With PBE+D3(BJ), we obtain for Sb2Se3 [Pnma, #62] ([001] axis strained uniaxially by -1.5%) a lattice constant a of 11.74 Å, a lattice constant b of 4.006 Å, a lattice constant c of 11.14 Å, a density of 6.090 g/cm³, a mean distance to the nearest neighbour of 2.697 Å and a shortest distance from Se to its first shell of neighbours of 2.646 Å. Experiment gives Sb2Se3 (Pnma) a = 11.68 Å (300 K, on the paper's own axes). Experiment gives unstrained Sb2Se3 (Pnma) a density of 5.81 g/cm³ (300 K).
With r2SCAN, we obtain for Hf2Ti2VN5 [C2/m, #12] ((001)-plane biaxial strain: +2%) a lattice constant a of 10.41 Å, a lattice constant b of 3.137 Å, a lattice constant c of 7.462 Å, a density of 8.999 g/cm³, a mean distance to the nearest neighbour of 2.094 Å and a shortest distance from Hf to its first shell of neighbours of 2.117 Å.
With PBEsol, we obtain for fcc Ni ((111)-plane biaxial strain: -1%) a lattice constant a of 3.445 Å, a density of 9.536 g/cm³, a mean distance to the nearest neighbour of 2.423 Å, a shortest distance from Ni to its first shell of neighbours of 2.423 Å, a longest distance from Ni to its first shell of neighbours of 2.449 Å and a strain normal to the (111) plane of 0.594 %. In experiments on unstrained Ni (fcc, Fm-3m), a = 3.524 Å and the density is 8.9 g/cm³ (298 K).
Calculations on GeGa2Te4 [R-3m, #166] ((0001)-plane biaxial strain: +1.6%) with rev-vdW-DF2 yield a lattice constant a of 4.157 Å, a lattice constant c of 38.44 Å, a density of 6.255 g/cm³, a mean distance to the nearest neighbour of 2.835 Å, a shortest distance from Ge to its first shell of neighbours of 2.929 Å and a longest distance from Ge to its first shell of neighbours of 2.929 Å.
Calculations on Ca3BN2Br3 [R32, #155] ((0001)-plane biaxial strain: +3%) with r2SCAN yield a lattice constant a of 16.50 Å, a lattice constant c of 11.77 Å, a density of 2.862 g/cm³, a mean distance to the nearest neighbour of 2.230 Å, a shortest distance from Ca to its first shell of neighbours of 2.322 Å and a longest distance from Ca to its first shell of neighbours of 2.378 Å.
Calculations on Au2AgSn [P-6m2] with PBEsol yield a lattice constant a of 4.214 Å, a lattice constant c of 5.496 Å, a density of 12.19 g/cm³ and a mean distance to the nearest neighbour of 2.752 Å.
With PBE+U, we obtain for BaCrSi2O7 [Cmcm, #63] a lattice constant a of 5.420 Å, a lattice constant b of 15.45 Å and a lattice constant c of 7.162 Å.
With LDA, we obtain for NbW2MoSi8 [P2/m] (+1% biaxial strain in the (010) plane) a lattice constant a of 6.469 Å, a lattice constant b of 3.176 Å, a lattice constant c of 8.593 Å, a density of 7.930 g/cm³, a mean distance to the nearest neighbour of 2.613 Å and a shortest distance from Mo to its first shell of neighbours of 2.610 Å.
Calculations on NaLiSiH6 [F-43m, #216] ([111] axis strained uniaxially by -0.5%) with PBE yield a lattice constant a of 7.050 Å, a density of 1.214 g/cm³, a mean distance to the nearest neighbour of 1.738 Å, a shortest distance from Li to its first shell of neighbours of 1.918 Å, a longest distance from Li to its first shell of neighbours of 1.923 Å and a mean transverse strain of 0.105 %.
With rev-vdW-DF2, we obtain for Ge2SiC [P3m1] (at 1 GPa) a lattice constant a of 3.019 Å, a lattice constant c of 8.256 Å, a density of 4.723 g/cm³, a mean distance to the nearest neighbour of 2.059 Å, a shortest distance from C to its first shell of neighbours of 1.847 Å and a longest distance from C to its first shell of neighbours of 2.032 Å.
Calculations on CaGa2 [Fd-3m, #227] with r2SCAN yield a lattice constant a of 7.878 Å, a density of 4.877 g/cm³ and a mean distance to the nearest neighbour of 2.946 Å.
Calculations on LiZrS2 [R3m, #160] with PBE yield a lattice constant a of 3.583 Å, a lattice constant c of 19.71 Å, a density of 3.689 g/cm³ and a mean distance to the nearest neighbour of 2.616 Å.